{"formula": "triclinic lithium iron fluoride (LiFeF4)", "sg": "P-1, #2", "case": "transition: Curie", "xc": "r²SCAN linear response", "mean-field Curie temperature by linear response [K]": 428, "Curie-Weiss temperature by linear response [K]": -367, "magnon bandwidth by linear response [meV]": 63, "spin-wave stiffness by linear response [meV Å²]": 283}
{"formula": "rhombohedral vanadium molybdenum oxide (VMo3O6)", "sg": "R3, #146", "case": "transition: Curie", "xc": "r²SCAN+U linear response", "mean-field Curie temperature by linear response [K]": 969, "Curie-Weiss temperature by linear response [K]": -730, "magnon bandwidth by linear response [meV]": 247}
{"formula": "Heusler Ni2MnSn", "sg": "Fm-3m", "case": "transition: Curie", "xc": "PBE linear response, mean field", "mean-field Curie temperature by linear response [K]": 426}
{"formula": "cubic potassium iron palladium fluoride (KFePdF6)", "sg": "F-43m, #216", "case": "transition: Curie", "xc": "r²SCAN+U linear response", "mean-field Curie temperature by linear response [K]": 700, "Curie-Weiss temperature by linear response [K]": -417, "magnon bandwidth by linear response [meV]": 214, "spin-wave stiffness by linear response [meV Å²]": 755}
{"formula": "LiMgPdSn-type MnCoNiAl", "case": "transition: Curie", "xc": "r²SCAN linear response", "mean-field Curie temperature by linear response [K]": 1631, "Curie-Weiss temperature by linear response [K]": 1466, "magnon bandwidth by linear response [meV]": 598, "spin-wave stiffness by linear response [meV Å²]": 714}
{"formula": "rhombohedral Ti2MnFeCo4 intermetallic", "sg": "R-3m, #166", "case": "transition: Curie", "xc": "PBE linear response, mean field", "mean-field Curie temperature by linear response [K]": 1546}
{"formula": "triclinic cesium cobalt oxide (Cs3Co2O5)", "sg": "P1, #1", "case": "transition: Curie", "xc": "r²SCAN linear response", "mean-field Curie temperature by linear response [K]": 851, "Curie-Weiss temperature by linear response [K]": -814, "magnon bandwidth by linear response [meV]": 124, "spin-wave stiffness by linear response [meV Å²]": 651}
{"formula": "trigonal iron nickel phosphide (Fe4NiP)", "sg": "P3m1, #156", "case": "transition: Curie", "xc": "r²SCAN linear response", "mean-field Curie temperature by linear response [K]": 1894, "Curie-Weiss temperature by linear response [K]": 1647, "magnon bandwidth by linear response [meV]": 806, "spin-wave stiffness by linear response [meV Å²]": 290}
{"formula": "tetragonal LiFe4Al8 intermetallic", "sg": "I4/mmm, #139", "case": "transition: Curie", "xc": "r²SCAN linear response", "mean-field Curie temperature by linear response [K]": 851, "Curie-Weiss temperature by linear response [K]": 851, "magnon bandwidth by linear response [meV]": 616}